At the r²SCAN+rVV10 level, Sr(OH)2 in Pnma shows an average volume per atom of 11 Å³ per atom.